La4Ba2As3N2 in I4/mmm, No. 139 was studied in PBEsol (remark: without LO-TO splitting), where its highest optical phonon frequency at Γ equals 363 cm⁻¹.

Within PET-OMat-S (machine-learned potential), AgSn2As3 in Cc (remark: without LO-TO splitting) is found to have a highest optical phonon frequency at Γ of 211 cm⁻¹.

Y2Ni2Sn in P4/mbm was studied in SevenNet-l3i5 (machine-learned potential) (remark: without LO-TO splitting), where its highest optical phonon frequency at Γ equals 200 cm⁻¹.

Zr2NiAsP in P63/mmc was studied in PBEsol (remark: without LO-TO splitting), where its highest optical phonon frequency at Γ equals 418 cm⁻¹.

Within PET-OMAD-S (machine-learned potential), PtAg8 in I4/mmm (remark: without LO-TO splitting) is found to have a highest optical phonon frequency at Γ of 166 cm⁻¹.

CoV8 in I4/mmm, No. 139 was studied in PBEsol (remark: without LO-TO splitting), where its highest optical phonon frequency at Γ equals 304 cm⁻¹.

Within PBEsol, V3Ag2S6Se in P-62m, No. 189 (remark: without LO-TO splitting) is found to have a highest optical phonon frequency at Γ of 506 cm⁻¹.

Mn2Te3 in P63/mcm was studied in PBEsol (remark: without LO-TO splitting), where its highest optical phonon frequency at Γ equals 209 cm⁻¹.

Within PBEsol, Al4PtCo2Ru in R-3m, No. 166 (remark: without LO-TO splitting) is found to have a highest optical phonon frequency at Γ of 351 cm⁻¹.

Within PBEsol, SnAuPd4 in C2/m, No. 12 (remark: without LO-TO splitting) is found to have a highest optical phonon frequency at Γ of 204 cm⁻¹.

In5N2PAs2 in R3m, No. 160 was studied in PBEsol (remark: without LO-TO splitting), where its highest optical phonon frequency at Γ equals 506 cm⁻¹.

SnCdK2S4 in C2, No. 5 was studied in PBEsol (remark: without LO-TO splitting), where its highest optical phonon frequency at Γ equals 345 cm⁻¹.

Within MACE-MPA-0 (machine-learned potential), Sc3S2 in R-3m, No. 166 (remark: without LO-TO splitting) is found to have a highest optical phonon frequency at Γ of 309 cm⁻¹.

VCsS2 in C2/c, No. 15 was studied in PET-OMat-S (machine-learned potential) (remark: without LO-TO splitting), where its highest optical phonon frequency at Γ equals 440 cm⁻¹.

CdYCsBr6 in P312, No. 149 was studied in PET-OMAD-S (machine-learned potential) (remark: without LO-TO splitting), where its highest optical phonon frequency at Γ equals 201 cm⁻¹.

In5NP2Sb2 in R3m was studied in PBEsol (remark: without LO-TO splitting), where its highest optical phonon frequency at Γ equals 506 cm⁻¹.

Within PBEsol, CrTa5 in Cmmm, No. 65 (remark: without LO-TO splitting) is found to have a highest optical phonon frequency at Γ of 224 cm⁻¹.

Within PBEsol, CuNiLaSi2 in P4/nmm, No. 129 (remark: without LO-TO splitting) is found to have a highest optical phonon frequency at Γ of 334 cm⁻¹.

Within PBEsol, Al5Ag4 in P-1, No. 2 (remark: without LO-TO splitting) is found to have a highest optical phonon frequency at Γ of 311 cm⁻¹.

Within PBEsol, RuFrF6 in R-3m, No. 166 (remark: without LO-TO splitting) is found to have a highest optical phonon frequency at Γ of 637 cm⁻¹.

TiPd7 in I4/mmm was studied in PBEsol (remark: without LO-TO splitting), where its highest optical phonon frequency at Γ equals 230 cm⁻¹.

Within MACE-MPA-0 (machine-learned potential), Ga4NiTi5 in P4/mmm, No. 123 (remark: without LO-TO splitting) is found to have a highest optical phonon frequency at Γ of 258 cm⁻¹.

Within PBEsol, Ga3Ni2Ru in P4/mmm, No. 123 (remark: without LO-TO splitting) is found to have a highest optical phonon frequency at Γ of 244 cm⁻¹.

Mo2VTi2 in R-3m, No. 166 was studied in MACE-MPA-0 (machine-learned potential) (remark: without LO-TO splitting), where its highest optical phonon frequency at Γ equals 247 cm⁻¹.